Ni3Si4 in R-3m, Ge_Si (6-fold site), on 1 of 16 sublattice sites
functional: HSE
ΔE_sub: 0.21 eV